Calculated properties

The point defect Pd_Sb in rhombohedral Sb (1 in 32) was studied in DFT-PBEsol, where its density of states within about 0.4 eV of the Fermi energy equals 0.374 states/eV per atom. Within DFT-r2SCAN, the point defect Pd_Pt (site 3 of 4) in Bi1 Pt9 Sc2 (P4/mmm) (1 in 18) is found to have a density of states within about 0.4 eV of the Fermi energy of 0.489 states/eV per atom.